Simulation summary

With r²SCAN with semicore states, we obtain for an In atom (bonded to 6 O at 2.06 to 2.36 Å) in InGaZnO₄ (amorphous) (defect-free quenched configuration #8) (remark: such values missed their lab check, which had only other elements; a learned potential made the glass) a ¹¹⁵In NQCC (C_Q) of -314 MHz.